- (101) surface of α-cristobalite SiO2 with 4.9 Q³ silanols/nm², band of the O-H stretch of hydrogen-bonded OH bonded to Si (one mode per cell) at the reacting site before the step O-MoCl4* + BEt3 → O-MoEtCl3* + BEt2Cl (earlier: MoCl5 binds at O-H and loses Cl as HCl), lateral cell size 1.6 nm²: DFT (PBEsol) mean length of the bonds involved in the stretch 0.985 angstrom